Calculated properties

cubic Ta2NbRu (space group Fm-3m)
functional: r2SCAN-L
density of states within about 0.2 eV of the Fermi level: 0.660 states/eV per atom
mean Fermi velocity: 4.795 10⁵ m/s

hexagonal Ta2VFe3(10-10) (space group P6_3/mmc), 12.6 Å thick layer
functional: DFT-PBEsol
density of states within about 0.2 eV of the Fermi level: 1.400 states/eV per atom
spin polarisation near the Fermi level: -11.60 %
largest spin moment on one atom: 1.916 μB

orthorhombic Hf2ZrTiN2(010) (space group Amm2), 15.0 Å thick layer
functional: DFT-r2SCAN
density of states within about 0.2 eV of the Fermi level: 0.660 states/eV per atom

tetragonal Co2NiCu(100) (space group I-4m2), 5.3 Å thick layer
functional: HSE12s
density of states within about 0.2 eV of the Fermi level: 0.281 states/eV per atom
largest spin moment on one atom: 2.332 μB

orthorhombic In4AlPSb4 (space group Imm2)
functional: DFT-PBEsol
density of states within about 0.2 eV of the Fermi level: 0.015 states/eV per atom

NbMo6 (space group R-3)
functional: DFT-PBEsol
density of states within about 0.2 eV of the Fermi level: 0.534 states/eV per atom
shear modulus (Hill average): 118.9 GPa
Young's modulus (Hill average): 310.5 GPa
elastic constant C11: 415.9 GPa
elastic constant C12: 179.1 GPa
elastic constant C13: 200.8 GPa

orthorhombic Ni2CuAl (space group Pmmm)
functional: WC
density of states within about 0.2 eV of the Fermi level: 0.357 states/eV per atom
mean Fermi velocity: 5.597 10⁵ m/s

ZrCoSi (space group Pnma), (010) surface, 3.8 Å film
functional: DFT-r2SCAN
density of states within about 0.2 eV of the Fermi level: 1.013 states/eV per atom